{"formula": "β-Si3N4(0001) with 6.0 NH2 and 6.0 NH per nm²", "case": "reaction N-H* + B(OiPr)3 → N-B(OiPr)2* + iPrOH (first ligand exchange), 1.50 nm² cell", "xc": "r2SCAN+rVV10", "remark": "charges from the smooth valence density", "Bader charge of the reacting N atom at the transition state [e]": -1.89, "Bader charge of the reacting H atom at the transition state [e]": 0.56, "Bader charge of the reacting B atom at the transition state [e]": 2.36, "Bader charge of the reacting O atom at the transition state [e]": -1.26}